DFT results

According to r2SCAN+D3(BJ), alpha-KrF2 (remark: without LO-TO splitting) has a highest zone-center phonon frequency of 501 cm-1. According to PET-OMat-S (machine-learned potential), CoMg2As2O8 (P-1) (remark: without LO-TO splitting) has a highest zone-center phonon frequency of 838 cm-1. According to PET-OMat-S (machine-learned potential), NiPt5GeSi2 (I-4m2) (remark: without LO-TO splitting) has a highest zone-center phonon frequency of 380 cm-1. According to SevenNet-l3i5 (machine-learned potential), Ga2In2SeTe3 (R3m) (remark: without LO-TO splitting) has a highest zone-center phonon frequency of 127 cm-1.